Calculated properties

a-In-Zn-O (cation ratio In:Zn = 1:5), Zn atom (bonded to 4 O; 3.86 Å from the defect) at an O vacancy holding one H (charge +1; as H on metal; the missing O was bonded to 4 Zn; nearest metals Zn at 1.9 Å, Zn at 1.9 Å, Zn at 2.1 Å, Zn at 2.6 Å and Zn at 3.2 Å)
functional: r2SCAN meta-GGA
remark: such values missed their lab check; a learned potential made the glass
⁶⁷Zn C_Q: -24.5 MHz
η (EFG): 0.41

aqueous conversion of [Bi(H3SiO4)2(H2O)3]⁺ (roughly square pyramidal, singlet, ligand bound by 2 O, protonated at O ×6) to [Bi(H3SiO4)2(H2O)4]⁺ (octahedral, singlet, ligand bound by 2 O, protonated at O ×6), balanced by liquid water; ligand, in any protonation state: silicate
functional: LC-ωPBE-D3(BJ)/SMD//B3LYP-D4 with no outer waters
remark: not checked against measurements
Gibbs energy change under standard-state conditions at 25 °C: 15.5 kJ mol⁻¹

the reactant complex of the gas-phase oxidative addition RuCl2(CO)2 + SiH2Cl2 → Ru(SiH2Cl)Cl3(CO)2, singlet
functional: PW6B95-D3(BJ)//ωB97X-D3(BJ)
remark: not checked against measurements
enthalpy minus the summed enthalpies of the isolated reactants, all at 298 K: -66.8 kJ mol⁻¹

the reaction Ni(iPr-amd)2* → Ni(CH3CH(CH3)NC(CH3)NC(CH3)CH3)(iPr-amd)* + H* on Al/Ni-terminated NiAl(110) precovered with 1.8 CH3CH(CH2)CH3 per nm², 1.64 nm² cell, iPr-amd: N,N'-diisopropylacetamidinate
functional: harmonic transition-state theory on r2SCAN+rVV10//rev-vdW-DF2
remark: the same calculation in rev-vdW-DF2 missed its lab check on clean surfaces' barriers; may be too fast, as any rise to the separated fragments isn't counted
lg(k_fwd/s⁻¹) at 200 °C: 2.4
lg(k_fwd/s⁻¹) at 300 °C: 4.4
lg(k_fwd/s⁻¹) at 400 °C: 5.9

monoclinic zirconia, Cl-Hf pair (ClO–HfZr), charge 0, spin 1/2, on the O site with 3 Zr at a mean 2.09 Å, about C1 symmetry, nucleus: Zr with 6 O at 2.10 to 2.27 Å and 1 Cl at 2.44 Å, with the most spin
functional: r2SCAN on HSE06 geometries
remark: hardly checked against measurements for such a metal; much of the isotropic part may be the PAW potential's error; the isotropic part is numerically unsure by about 3 MHz; the orbital term is left out, and may be large; the isotropic part lacks core polarization; in a test radical the isotropic part was over 25% off the all-electron value
a_iso(⁹¹Zr): 48.8 MHz

β-Si3N4(0001) surface terminated with 6.0 NH2 and 6.0 NH per nm², band of the skeletal bend at CH bonded to two C and Ru (mixed with the antisymmetric Ru-C stretch of CH bonded to two C and Ru; the lower in wavenumber of 2 such; 2 modes per cell) at the reacting site after the step N-H* + RuCp2 → N-Ru(C5H5)* + CpH, cell area 1.5 nm²
functional: r2SCAN+rVV10
remark: such values missed their lab check in r2SCAN+rVV10; the product may have lower forms
lowest harmonic frequency in the band: 576 cm⁻¹
harmonic vibrational frequency of the band's highest mode: 590 cm⁻¹

AB-type thermal ALD process for NiSi on Ni/Si-terminated NiSi(111) (A = Ni(EtCp)2, B = SiH3Cl), doses: 10 Pa for 2 s then 100 Pa for 10 s, with 5 s purges
functional: a mean-field microkinetic model on rev-vdW-DF2 (worse than guessing on published processes)
remark: this model missed its lab check; growth from the precursor alone may be false; the model has no sink for the precursor's carbon, so any that stays limits growth; unlimited, CVD-like growth from an endless supply of gas, off the film's composition, with solid C favoured
net growth per cycle (GPC) of Ni at 400 °C: 2.9 atoms/nm²
net growth per cycle (GPC) of Si at 400 °C: 0.091 atoms/nm²

the aqueous cleavage of the Si-Si bond of SiF2-Si on an edge of a ten-atom cage cut from silicon and capped with H, as on a (100) face (a cluster model of silicon) by HF2⁻ with NH4⁺, 3 further explicit waters, etchant at 1 mol/L, its parts already together, associative path
functional: r2SCAN-D4/SMD//B3LYP-D4
remark: this method missed its lab check; the change with temperature is unreliable
log10 of the Eyring rate constant per bond (s⁻¹) at 80 °C and 1 M preassociated etchant: 3.8

NH2/H-terminated AlN(10-10) (one NH2 per surface Al, one H per surface N), reaction N-AlCl2* + NH2 → N-AlCl(NH2)* + Cl (ligand's substitution by a radical; following N-H* + AlCl3 → N-AlCl2* + HCl; the grafted Al is bonded to one N and two NH2 of the surface), 0.93 nm² supercell
functional: r2SCAN+rVV10
zero-point energy correction to the activation barrier from the adsorbed state: 0.04 eV
ΔZPE (separated reactants → transition state): 0.09 eV
ZPE correction to E_ads (before reaction): 0.06 eV
ZPE contribution to ΔE_rxn (separated products relative to separated reactants): 0.16 eV

reaction Ir(C2H4)2(acac)* → Ir(C2H4)(acac)* + C2H4* on Ir(111) precovered with 7.4 O per nm², 1.61 nm² cell, acac: acetylacetonate
functional: RPBE//rev-vdW-DF2
remark: the reactant is unbound in this method, so this means little
reaction barrier measured from the adsorbed reactant: 0.76 eV

alpha-alumina, interstitial Ni (Ni_i), charge +1, spin 1/2, about Ci symmetry, nucleus: Al with 6 O at 1.84 to 1.97 Å, 3.67 Å from the atom with the most spin, mean of 2 alike
functional: DD-PBE0 on HSE06 geometries
remark: the isotropic part lacks core polarization
isotropic component of the aluminum-27 hyperfine interaction: 2.76 MHz
b(²⁷Al) = (A∥ − A_iso)/2: 0.57 MHz

amorphous InGaZnO4 with a low mass density of 4.75 g cm⁻³, O atom (of a hydroxyl; neighbours Zn at 1.93 Å (which has 4 O), In at 2.06 Å (5 O); H at 0.972 Å; 0.97 Å from the defect) at interstitial H (charge -1; as a hydroxyl; nearest metals In at 2.5 Å, Zn at 2.7 Å, Zn at 2.7 Å, In at 3.6 Å and Ga at 3.6 Å)
functional: LAK ΔSCF on r2SCAN geometries
remark: a learned potential made the glass; metals trap two of the electrons, and in HSE06 such forms are almost never as stable as charge +1; without the cell's charged background, about 0.2 eV higher per unit of positive charge
ΔBE(O 1s) relative to the O mean in the defect-free film: 1.12 eV

Si(100)-(2×1):H (one H per dimer atom), reaction Si-H* + PCl3 → Si-PCl2* + HCl (ligand exchange on a hydrogen-ended surface), 1.18 nm² supercell
functional: rev-vdW-DF2//r2SCAN+rVV10
remark: not checked against measurements; a lower path may exist
barrier height ΔE‡ referenced to the adsorbed reactant state: 1.62 eV
transition-state energy relative to the separated reactants: 1.30 eV
reverse barrier height measured from the adsorbed product state: 1.62 eV
overall Ea (max. rise from any state to a later state, incl. desorption): 1.62 eV

amorphous Ga-Zn oxide (Ga:Zn = 5:1), O atom (neighbours Ga at 1.87 Å (which has 5 O), Zn at 1.90 Å (3 O), Ga at 1.92 Å (6 O)), defect-free, quenched sample 4
functional: HSE06 ΔSCF on r2SCAN geometries
remark: not checked against measurements; a learned potential made the glass
ΔBE(O 1s) relative to the O mean in the defect-free film: -0.34 eV

silicon carbodiimide nitride [Aea2, orthorhombic], Zr substituting for C (ZrC)
functional: r2SCAN with HSE06 band edges
remark: a further charge may be stable
most positive stable charge: 2 e
lowest stable charge state: 0.00 e

bond-breaking step HCOOH* → COOH* + hydrogen adatom on molybdenum (321) with a preadsorbed CH2CHCH2 density of 2.7 nm⁻², surface cell area 1.11 nm²
functional: rev-vdW-DF2
remark: the barrier may be too high, as the path starts above the reactants' lowest state
C-H bond length in the transition state (breaking bond): 1.42 Å
imaginary frequency of the transition state (magnitude, rigid slab): 530 cm⁻¹
net adsorbate charge at the transition state from Bader analysis: -0.95 e
ZPE(TS) − ZPE(reactant state): -0.09 eV